Compound, Space group, Case, Method, Remark, Surface energy per unit area [J/m^2]
RbScTe2, P63/mmc, "(11-20) surface, 6.4 Å film", DFT (PBEsol), -, 0.44
CaCoPdGe2, I-4m2, "(100) surface, 4.1 Å film", PET-OMat-S (machine-learned potential), -, 1.00
Sc5Bi4Te(100), I4/m, d_slab = 9.3 Å, r²SCAN+SOC, doubtful: it includes the strain energy of another functional's geometry, 0.69
Ca3InO(11-20), P63/mmc, d_slab = 10.2 Å, hybrid DFT (HSE06), doubtful: it includes the strain energy of another functional's geometry, 0.90